Calculated properties

RuAl (Pm-3m), in shear on (123) along [11-1], other stresses relaxed by DFT-r2SCAN (remark: run without spin, though a magnetic state lies lower at the highest stress) -> length of the most stretched Ru–Al bond at 17.5% shear strain 2.777 Å